First-principles data

ZrSiO<sub>4</sub>(110) (I4<sub>1</sub>/amd)/TiC(100) (Fm-3m) junction; r2SCAN+rVV10 (remark: an idealized interface; this method failed its lab check); relaxed-ion inverse interface capacitance: 1.3 m²/F; ΔEOT in the static (relaxed-ion) limit: 0.4 Å
HfO<sub>2</sub>(111) (Fm-3m) (distorted by relaxation)/Mo<sub>2</sub>N(001) (I4<sub>1</sub>/amd) junction; r2SCAN+rVV10 (remark: it rests on a soft mode; an idealized interface; this method failed its lab check); relaxed-ion inverse interface capacitance: -0.2 m²/F; ΔEOT in the static (relaxed-ion) limit: -0.1 Å